Computed values

| formula | space group | system | functional | remark | result | measured |
|---|---|---|---|---|---|---|
| ZrAg₂CdS₄ | I4̄, no. 82 | - | DFT (PBEsol) | - | lowest optical phonon frequency at Γ (imaginary shown as negative) 28.27 1/cm | - |
| 15R-SiC | - | -0.8% uniaxial deformation along [112̄0] | HSE06 hybrid DFT | - | lowest optical phonon frequency at Γ (imaginary shown as negative) 168.9 1/cm | - |
| Pd₂ScSb | I4/mmm, no. 139 | - | PET-MAD-S 1.6 (machine-learned potential) | - | lowest optical phonon frequency at Γ (imaginary shown as negative) 101.5 1/cm | - |
| SrZrPd2 | P4/mmm | -1.5% biaxial strain in the (001) plane, other dimensions held | r2SCAN meta-GGA | - | lowest optical phonon frequency at Γ (imaginary shown as negative) 67.55 1/cm | - |
| InTi₂ScC | P4/mmm, no. 123 | - | r2SCAN meta-GGA | - | lowest optical phonon frequency at Γ (imaginary shown as negative) 141.4 1/cm | - |
| RhBiI₆ | C2, no. 5 | -0.75% uniaxial deformation along [100] | r²SCAN+D3(BJ) | - | lowest optical phonon frequency at Γ (imaginary shown as negative) 19.26 1/cm | - |
| AlGa₃As₃Sb | R3m, no. 160 | shear strain of +2.4% between the [0001] and [11̄00] directions | GAM | - | lowest optical phonon frequency at Γ (imaginary shown as negative) 43.06 1/cm | - |
| GaInO₃ | Cmc2₁, no. 36 | ε = +1.5% along [100], all other strain components zero | r²SCAN+D3(BJ) | - | lowest optical phonon frequency at Γ (imaginary shown as negative) 73.99 1/cm | - |
| L12 Pt₃Mn | - | biaxially strained by +2% in the (111) plane | MACE-MPA-0 (machine-learned potential) | - | lowest optical phonon frequency at Γ (imaginary shown as negative) 102.0 1/cm | - |
| Ga2BAlN3As | Pm | - | SevenNet-l3i5 (machine-learned potential) | - | lowest optical phonon frequency at Γ (imaginary shown as negative) 116.8 1/cm | - |
| Al₄W₂Sc | I4/mmm, no. 139 | - | HSE06 hybrid DFT | - | lowest optical phonon frequency at Γ (imaginary shown as negative) 115.2 1/cm | - |
| Al₅P₂As₂Sb | Imm2, no. 44 | pressurized to 2 GPa | DFT (PBEsol) | - | lowest optical phonon frequency at Γ (imaginary shown as negative) 54.62 1/cm; mean κ_lat (T = 300 K) 22.36 W/(m·K); κl,avg (300 K, no isotope scattering) 22.49 W/(m·K) | - |
| Ba₂H₂O₂ClBr | P3m1, no. 156 | - | r2SCAN meta-GGA | - | lowest optical phonon frequency at Γ (imaginary shown as negative) 26.73 1/cm | - |
| InHfSc₂C | P4/mmm, no. 123 | +1.5% uniaxial deformation along [110] | r2SCAN meta-GGA | - | lowest optical phonon frequency at Γ (imaginary shown as negative) 116.0 1/cm | - |
| Mg₂BaP₂O₈ | P3̄, no. 147 | - | DFT (PBEsol) | - | lowest optical phonon frequency at Γ (imaginary shown as negative) 66.03 1/cm; ⟨ε∞⟩ 2.489; mean long-wavelength refractive index 1.577; double refraction (ne − no) 0.004 | - |
| Al₂Ru₃W | P4/mmm, no. 123 | (100) plane strained biaxially by +2%, remaining dimensions unchanged | r2SCAN meta-GGA | - | lowest optical phonon frequency at Γ (imaginary shown as negative) 100.1 1/cm | - |
| FeInB₂O₆ | R3̄, no. 148 | +1% uniaxial deformation along [112̄0] | MACE-MPA-0 (machine-learned potential) | not the ground state | lowest optical phonon frequency at Γ (imaginary shown as negative) 166.2 1/cm | - |
| Pd₃ScMg₂ | P4/mmm, no. 123 | - | PET-OMAD-S (machine-learned potential) | - | lowest optical phonon frequency at Γ (imaginary shown as negative) 88.70 1/cm | - |
| AgYSi | P6̄m2, no. 187 | - | SevenNet-l3i5 (machine-learned potential) | - | lowest optical phonon frequency at Γ (imaginary shown as negative) 107.6 1/cm | - |
| CoAgB | P4/nmm, no. 129 | - | PET-OMat-S (machine-learned potential) | - | lowest optical phonon frequency at Γ (imaginary shown as negative) 90.83 1/cm | - |
| B20 RuGe | P213 | -1% uniaxial strain along [001] | PET-OMat-S (machine-learned potential) | - | lowest optical phonon frequency at Γ (imaginary shown as negative) 103.4 1/cm | - |
| InNaRb₂F₆ | Fm3̄m, no. 225 | - | PET-OMAD-S (machine-learned potential) | - | lowest optical phonon frequency at Γ (imaginary shown as negative) -29.98 1/cm | - |
| famatinite Cu₃SbS₄ | - | ε = +2% along [100], all other strain components zero | SevenNet-l3i5 (machine-learned potential) | - | lowest optical phonon frequency at Γ (imaginary shown as negative) 62.32 1/cm | - |
| ceria (CeO2) | Fm-3m | +1% biaxial strain in the (111) plane | DFT (PBEsol) | - | lowest optical phonon frequency at Γ (imaginary shown as negative) 268.9 1/cm; mean κ_lat (T = 300 K) 13.72 W/(m·K); basal-plane (⊥ c) lattice thermal conductivity at T = 300 K 13.29 W/(m·K); c-axis κ_lat at 300 K 14.57 W/(m·K); κl,avg (300 K, no isotope scattering) 13.74 W/(m·K) | unstrained CeO2 (Fm-3m): thermal conductivity = 12.1 W/(m K) (typical insulator ceramic); unstrained CeO2 (cubic, Fm-3m): thermal conductivity = 12.1 W/(m K) |
| Ni₂PdMoGe₂ | P4mm, no. 99 | - | HSE06 hybrid DFT | - | lowest optical phonon frequency at Γ (imaginary shown as negative) 100.2 1/cm | - |
| Sc₄GaN₅ | I4/m, no. 87 | - | DFT (PBEsol) | - | lowest optical phonon frequency at Γ (imaginary shown as negative) 105.1 1/cm | - |
| Zn₂Au₂La | I4/mmm, no. 139 | +1% uniaxial deformation along [001] | DFT (PBEsol) | - | lowest optical phonon frequency at Γ (imaginary shown as negative) 58.24 1/cm | - |
| PbC₂N₂S₂ | P1̄, no. 2 | - | rVV10 | - | lowest optical phonon frequency at Γ (imaginary shown as negative) 24.79 1/cm | - |
| HgMg₃O₄ | P6̄m2, no. 187 | - | DFT (PBEsol) | - | lowest optical phonon frequency at Γ (imaginary shown as negative) -161.9 1/cm | - |
| Sn₂Ni₅Au | I4/mmm, no. 139 | - | DFT (PBEsol) | - | lowest optical phonon frequency at Γ (imaginary shown as negative) 53.37 1/cm; ρph(300 K) in the ab plane 19.02 μΩ cm; phonon-limited resistivity along the c axis at 300 K 28.86 μΩ cm; λep 0.186; electron mean free path λ (300 K) 8.551 nm | - |
| Al₂NiAgTi₂ | P6̄m2, no. 187 | - | EAM (force field) | - | lowest optical phonon frequency at Γ (imaginary shown as negative) -32.24 1/cm | - |
| GeC | Imm2, no. 44 | - | r2SCAN meta-GGA | - | lowest optical phonon frequency at Γ (imaginary shown as negative) 173.4 1/cm | - |